Computed values

PBEsol ΔSCF on r2SCAN+rVV10 geometries predicts that a P atom (bonded to 3 O and C) of intact adsorbed BuPO3H2 on dried amorphous SiO2, with strained, exposed Si and 1.4 free OH per nm² (coverage 0.69 per nm²) (remark: not checked against measurements; one small patch, and a learned potential made the glass; the surface is metastable, as it has a lower form; at best metastable, as a reacted form is lower) has a core-level P 2p3/2 binding-energy shift (relative to P bonded to 3 O and C in gaseous BuPO3H2) of 1.26 eV. RPBE ΔSCF on r2SCAN+rVV10 geometries gives a P atom (bonded to 3 H, and to Mo of the surface) of intact adsorbed PH3 on (110) surface of molybdenum with a 2×1 superstructure of oxygen in threefold hollows at half-monolayer coverage (adsorbate coverage of 0.89 per nm²) (remark: not checked against measurements) a XPS chemical shift of P 2p3/2 vs. P bonded to 3 H in PH3(g) (adsorbate-free surface work function added) of -1.38 eV. RPBE ΔSCF on r2SCAN+rVV10 geometries predicts that a P atom (bonded to 3 H, and to Ti of the surface) of intact adsorbed PH3 on bare C54-TiSi2(001) (coverage 0.64 per nm²) (remark: not checked against measurements; the thin slab distorts; the surface is metastable, as it has a lower form; at best metastable, as a reacted form is lower) has a XPS chemical shift of P 2p3/2 vs. P bonded to 3 H in PH3(g) (adsorbate-free surface work function added) of -2.33 eV. PBEsol ΔSCF on r2SCAN+rVV10 geometries predicts that a P atom (in Cl2P; bonded to 2 Cl, and to 2 Si of the surface) of reacted PCl3 (split into Cl2P (on Ni and Si) and Cl (on Si)) on clean NiSi(010) (Pnma setting, b the shortest axis) (adsorbate coverage of 0.89 per nm²) (remark: not checked against measurements; the thin slab distorts; the surface is metastable, as it has a lower form; other products may be lower) has a XPS chemical shift of P 2p3/2 vs. P bonded to 3 Cl in PCl3(g) (adsorbate-free surface work function added) of -3.84 eV. PBEsol ΔSCF on r2SCAN+rVV10 geometries gives a P atom (in F4P; bonded to 4 F, and to O of the surface) of reacted PF5 (split into F4HOP (with OH from the slab, with no bond to the surface) and F (on Al)) on hydroxylated α-Al2O3(0001), with 15.3 bridging OH per nm² (coverage 0.73 per nm²) (remark: not checked against measurements; other products may be lower) a P 2p3/2 chemical shift referenced to the phosphorus atom bonded to 5 F in the free PF5 molecule of -3.21 eV. r2SCAN ΔSCF on r2SCAN+rVV10 geometries gives a P atom (bonded to 3 Cl, and to Si of the surface) of intact adsorbed PCl3 on adsorbate-free Si(100) with buckled Si-Si dimers in a p(2×2) arrangement (adsorbate coverage of 0.85 per nm²) (remark: not checked against measurements; at best metastable, as a reacted form is lower; less sure, as electrons probably drifted into a level that the hole pulls down) a P 2p3/2 chemical shift referenced to the phosphorus atom bonded to 3 Cl in the free PCl3 molecule of -1.73 eV and a P 2p3/2 final-state shift (screening part only) vs. P bonded to 3 Cl in PCl3(g) of -3.14 eV.